Computed values

At the HISS level, the RbSbF3Br(010) surface (No. 2) (slab thickness = 6.8 Å) shows an electron affinity (EA) of 1.61 eV.